{"formula": "reaction of W(CH3)6 with HI to form W(CH3)5I and CH4 in the gas phase", "xc": "ωB97X-D3(BJ)", "W-I distance (new bond, first product) [Å]": 2.66, "W–I Mayer bond order in the first product (new bond)": 1.07, "q_W (Hirshfeld, product 1) [e]": 0.59, "r(H–C) for the bond formed in the second product [Å]": 1.10, "Mayer bond order between the newly bonded H and C atoms in the second product": 1.00}